DFT results

At the GGA-PBEsol level, In5As2Sb3 [R3m] shows a ΔH$_{f}$ of -0.10 eV per atom. At the PBE+D3(BJ) level, MoSeTe [P$\bar{3}$m1, No. 164] shows a calculated bandgap of 0.33 eV.